According to r2SCAN meta-GGA, a neutral Br interstitial in KNaTeBr6 (P312) (27-atom cell) has a largest host-atom relaxation distance of 1.305 Å.

According to HSE06 hybrid DFT, a neutral Bi vacancy in BiCaMg2P (#156) (supercell size: 45 atoms, reference: pure elements) (remark: doubtful: it includes the strain energy of another functional's geometry) has a formation energy of 2.70 eV.

At the HSE06 hybrid DFT level, Al2AsIn4N3P2 (#146) shows a computed band-gap energy of 0.00 eV.

According to DFT (PBEsol), the (010) surface of Zr2Ta3Ge4 (P21/c) (3.5 Å film) has a computed band-gap energy of 0.00 eV.

At the r2SCAN meta-GGA level, CdS4Zn3 (010) (#8) (7.7 Å thick film) shows an ionization potential of 6.41 eV.

At the SOGGA level, a (10-10) slab of Ba5Ca (film thickness ca. 13 Å, Miller–Bravais indices {11-20} in the hexagonal parent, La substitution at the outermost Ba positions) shows a work function Φ of 2.81 eV.

At the HSE06 hybrid DFT level, a neutral P-on-In antisite (site 4 of 7) in In7AlPAs7 (Pmm2) (32-atom cell, from the pure elements) (remark: doubtful: it includes the strain energy of another functional's geometry) shows a formation energy of 2.76 eV.

According to mBEEF, the (010) surface of NiTi (Pnma) (4.1 Å film) has a computed band-gap energy of 0.00 eV. As measured, bulk NiTi (phase not stated) has a band gap of 0 eV (metallic, no gap).

According to MACE-MPA-0 (machine-learned potential), Ca3LaMg4 (#123) has a Hill-averaged shear modulus GH of 16.52 GPa, an E_Hill of 41.21 GPa, a stiffness matrix element C11 of 38.96 GPa, a stiffness matrix element C12 of 21.95 GPa, a stiffness matrix element C13 of 21.49 GPa and a stiffness matrix element C33 of 36.95 GPa.

At the r2SCAN meta-GGA level, Bi2O2Sr5 (#123) shows an a-axis lattice constant of 5.088 Å and a c-axis lattice parameter of 10.07 Å.

According to PET-OMat-S (machine-learned potential), neutral antisite Co on the Ir sublattice in Al5Co2IrNi2 (#99) (supercell size: 40 atoms, reference: pure elements) has a formation energy of 0.72 eV.

At the r2SCAN meta-GGA level, a neutral Tl vacancy in CuF3Tl (#140) (supercell size: 30 atoms, reference: pure elements) shows a formation energy of 2.71 eV.

At the DFT (PBEsol) level, P replacing Se in Cd2HgSeTe2 (#36) (1/6 substitution) (remark: doubtful: it relaxed to a cell whose proportions differ from the given one's by over 8%) shows an energy of substitution of 1.37 eV.

According to r2SCAN meta-GGA, neutral interstitial N in Ba6PdSr2 (#225) (36 atoms per supercell) has a largest host-atom relaxation distance of 0.575 Å.

According to PBEsol+DMFT, Ta3CrAl2C2 (P3m1) has a largest long-lived d-shell local moment in the paramagnetic state of 0.388 μ_B and a largest instantaneous d-shell moment m_inst of 1.994 μ_B.

According to r2SCAN meta-GGA, ZrTi6Sn4 (R-3m) has an a-axis lattice constant of 5.702 Å and a c-axis lattice parameter of 22.55 Å.